Simulation summary

Q: What does RPBE//r2SCAN+rVV10 give for the etch step (*Ge)2(*GeH)Ge(OH) + H2O(g) + NH3(g) → (*Ge)2Ge(OH)2 + *GeH2 + NH3(g) (H2O breaking the Ge-Ge dimer bond, with NH3 as the proton's relay) on (100) germanium with a 2×1 dimer reconstruction and every dimer atom singly H-terminated (simulation cell of 1.28 nm²) (remark: r2SCAN+rVV10 missed its lab check on barriers; a higher saddle may lie on the way; other bonds change too; the saddle covers only part of the step)?
A: The activation barrier (from the adsorbed state) is 1.08 eV, the transition-state energy (relative to the separated reactants) is 0.81 eV and the reverse barrier (from the adsorbed products) is 0.68 eV.

Q: What does rev-vdW-DF2//r2SCAN+rVV10 give for the reaction O-AlMe2* + H2 → O-AlHMe* + CH4 (co-reactant's ligand exchange; following O-H* + AlMe3 → O-AlMe2* + CH4; the grafted Al is bonded to one O and one OH of the surface) on α-cristobalite SiO2(101) slab with 4.9 single Si–OH groups per square nanometer of surface (in-plane supercell area of 1.63 nm²) (remark: r2SCAN+rVV10 missed its lab check on barriers)?
A: The activation barrier (from the adsorbed state) is 1.69 eV, the transition-state energy (relative to the separated reactants) is 1.61 eV and the reverse barrier (from the adsorbed products) is 1.31 eV.

Task: estimate the RPBE//r2SCAN+rVV10 result for the reaction N-Ti(NMe2)3* + NH3 + NH3 → N-Ti(NH2)(NMe2)2* + HNMe2 + NH3 (co-reactant's ligand exchange; following N-H* + Ti(NMe2)4 → N-Ti(NMe2)3* + HNMe2; the grafted Ti is bonded to one NH of the surface) on β-Si3N4(0001) functionalized with 6.0 NH2 and 6.0 NH per square nanometer (in-plane supercell area of 1.50 nm²) (remark: r2SCAN+rVV10 missed its lab check on barriers).
Answer: activation barrier (from the adsorbed state) 1.49 eV, transition-state energy (relative to the separated reactants) 1.75 eV, reverse barrier (from the adsorbed products) 0.93 eV and overall barrier (largest rise from any state to a later one, desorption included) 1.75 eV

Q: What does r2SCAN+rVV10 give for the etch step (*Si)2(*SiH)GeH → the surface without it + GeH2(g) (GeH2 leaving, with its neighbour's H) on Si0.5Ge0.5(100)-(2×1):H (one H per dimer atom) (at the Ge that starts bonded to H at 1.54, Si at 2.40, Si at 2.41 and Si at 2.44 Å, whose 2.41 Å bond breaks, whose 2.40 Å bond breaks, whose 2.44 Å bond breaks, 1.22 nm² cell) (remark: this method missed its lab check on barriers; for the first to leave a perfect terrace; one random arrangement of the alloy; the products lie above the transition state; the saddle covers only part of the step)?
A: The activation barrier is 1.58 eV.

Task: estimate the rev-vdW-DF2//r2SCAN+rVV10 result for the etch step *GaF2 + HCl(g) → *GaF2-Cl + H (on 1 O) (HCl splitting its H-Cl bond) on fluorinated β-Ga2O3(010), with 2.9 terminal F and 8.7 bridging F per nm² (at a site with one Ga that starts bonded to F at 1.75, F at 1.99, O at 1.87, O at 1.87 and O at 2.05 Å, 1.37 nm² cell) (remark: not checked against measurements; the surface is metastable, as it has a lower form).
Answer: activation barrier (from the adsorbed state) 0.47 eV, transition-state energy (relative to the separated reactants) -0.14 eV and reverse barrier 0.41 eV

Task: estimate the r2SCAN+rVV10 result for the reaction Si3H8(g) → SiH(SiH3)2* + H* (dissociative adsorption) at facing atoms of two dimer rows (bare Si and bare Si) on (2×1) Si(001) at zero adsorbate coverage (in-plane supercell area of 2.36 nm²) (remark: this method missed its lab check on barriers; a state with two lone dangling bonds may have a lower, spin-polarized form; no saddle was found; the barrier from the intact adsorbed state is unknown).
Answer: activation barrier (from the start of the path) 0.00 eV